Simulation summary

Ni$_{4}$GeB (space group C2/c) by r²SCAN → magnetic moment per atom 0.00 μB/atom
Sn$_{2}$BaCl$_{6}$ (space group C2/m) by r2SCAN+rVV10 → magnetic moment per atom 0.00 μB/atom
double perovskite WMgBa$_{2}$O$_{6}$ by r²SCAN → magnetic moment per atom 0.00 μB/atom
Ti2NbC3 (space group Pnma) by r²SCAN → magnetic moment per atom 0.00 μB/atom
tetragonal BiLaOS$_{2}$ by r2SCAN+rVV10 → magnetic moment per atom 0.00 μB/atom
TaNi9Sb2 (space group P4/mmm) by r²SCAN (remark: the magnetic order is undecided) → magnetic moment per atom 0.00 μB/atom
Ba2MgTe3 (space group Pnma) by r²SCAN → magnetic moment per atom 0.00 μB/atom
Ti$_{3}$AsN (space group Cmcm) by r²SCAN → magnetic moment per atom 0.00 μB/atom